We ran r2SCAN on Ga2PSb (space group R3m, No. 160) and found that its N(E) within ~0.4 eV of E_F is 0.038 states/eV per atom.
We ran revTPSS on zinc-blende InN (110) (film thickness 10.6 Å) and found that its conduction band minimum below the vacuum level is 4.74 eV. In experiments on InN (P63mc), the electron affinity is 5.8 eV.
When CoPtNi6Si8 (space group Pm, No. 6) is calculated with GFN1-xTB (tight binding) (remark: doubtful: it relaxed to a cell whose proportions differ from the given one's by over 8%), the compression modulus is 107 GPa.
When Sb4SeTe5 (010) (space group C2/m, No. 12) (film thickness 4.2 Å) is calculated with PBE, the surface energy per unit area is 0.14 J m⁻².